Computed values

V₂GaC (P6₃/mmc), (101̄0) surface plane, 10.0 Å film by GGA-PBEsol → DOS within ~0.2 eV of EF 0.783 states/eV per atom
Ca2Mg3Ga (R-3m), Si substituting for Ga, 25% Si by r²SCAN → DOS within ~0.4 eV of EF 0.566 states/eV per atom
Nb₆Mo₅Al (C2/m), Zr substituting for Nb (Zr_{Nb}) (next to 2 Al, 6 Mo and 6 Nb), 1 in 12 by HSE → DOS within ~0.4 eV of EF 0.535 states/eV per atom
montroydite (HgO) (Pnma), Bi substituting for Hg, 1 in 16 by r2SCAN+D3(BJ) → unit cell dimension a 6.777 angstrom, cell parameter along the c axis 3.525 angstrom, mean distance between the dopant and its 2 nearest neighbours 2.273 angstrom, change in average atomic volume -0.248 %
RuRh₅Pd₂ (I4/mmm), neutral Pd antisite on the Rh site (Pd_{Rh}) (next to 4 Pd, 6 Rh and 2 Ru), 32-atom cell, from the pure elements by GGA-PBEsol → formation energy 0.08 eV
ZrNiSi (I4/mmm) by rMS-RPBEl → formation energy per atom -0.85 eV/atom
Ca₂Y₃LuO₈ (Cm) by r²SCAN → formation energy referenced to the Cmcm phases of CaLu₂O₄ and CaY₂O₄ 1.037 meV atom⁻¹
LaIr₂Al₂ (P4/nmm), (100) surface plane, 12.8 Å film by optB88-vdW → electron work function 4.13 eV
Fe₄Pt₂Pd₂GaSi₂Ge (I4mm) by PBEsol+DMFT → largest screened d-shell local moment in the paramagnetic phase 1.736 μ_B, largest instantaneous d-electron local moment 2.266 μ_B
Zr₃GeSi (C2/m), Sb substituting for Si (Sb_{Si}), 1 in 6 by DFT-LDA → DOS within ~0.4 eV of EF 0.707 states/eV per atom
TaNbZn6 (P4/mmm) by r²SCAN → DOS within ~0.4 eV of EF 0.327 states/eV per atom
Nb₄V₂Mo₃ (P3̄m1) by r²SCAN → unit cell dimension a 4.526 angstrom, cell parameter along the c axis 8.168 angstrom, theoretical density 8.726 g/cm³, mean distance to the closest neighbouring atom 2.677 angstrom, smallest interatomic separation 2.625 angstrom
ordered Hf₀.₂₅Zr₀.₇₅Se₂ (R3̄m), ultrathin sheet, 1 layer by HSE06+D3 → mean distance to the closest neighbouring atom 2.673 angstrom, z_max − z_min of the atomic positions 3.136 angstrom, unit cell dimension a 7.545 angstrom
Ti₅Rh₃ (P4/mmm) by r²SCAN → unit cell dimension a 3.071 angstrom, cell parameter along the c axis 12.82 angstrom
Zr₄VC₂N₃ (Imm2), neutral N vacancy (Vac_{N}) (site 1 of 3), 30-atom cell, from the pure elements by r²SCAN → formation energy 2.71 eV
ordered Ba₁.₅Sr₁.₅TaN₃ (Pm) by r²SCAN (remark: doubtful: the cell and its end members may not have kept one structure) → formation energy referenced to the Cmcm phases of Sr₃TaN₃ and Ba₃TaN₃ 19.17 meV atom⁻¹
Zr₂Ta₂WC₅ (C2/m), Si substituting for C (Si_{C}) (next to 3 Ta and 3 Zr), 1 in 15 by GGA-PBEsol → substitution energy E_sub 3.12 eV
BaAgSn (P4/nmm) by PBEsol+SOC → elastic modulus C33 55.22 GPa, elastic modulus C44 12.16 GPa, isotropic Poisson ratio (VRH) 0.297, longitudinal acoustic velocity (polycrystalline average) 2.995 km s⁻¹, transverse elastic wave velocity in the polycrystal 1.610 km s⁻¹, θD from the mean sound velocity 171.8 K
Ni₂AuIn₄ (R3̄m), (101̄1) surface plane, 3.6 Å film by HSE12s (remark: doubtful) → DOS within ~0.2 eV of EF 0.426 states/eV per atom
HfZrPtTe₆ (P3m1), neutral Te vacancy (V_{Te}) (site 2 of 6), 36-atom cell, from the pure elements by rVV10 → formation energy 3.18 eV
YMnGe, (001) film, about 14 Å thick (on the ordered crystal's own axes), with Mg for the outermost Y by PBEsol+DMFT → largest screened d-shell local moment in the paramagnetic phase 2.480 μ_B, largest instantaneous d-electron local moment 2.940 μ_B
Bi₂CuO₄ (I4/mmm), (100) surface plane, 7.8 Å film by HISS → calculated bandgap 0.00 eV [measured: bulk Bi2CuO4 (P4/ncc): band gap 1.75 eV]
AgCu₆ (Immm), (010) surface plane, 7.0 Å film by CHGNet 0.3.0 (machine-learned potential) → γ_surf 0.95 J/m²
TiNi₄Cu₃ (I4/mmm) by GGA-PBEsol → volume per atom 11.2 A^3/atom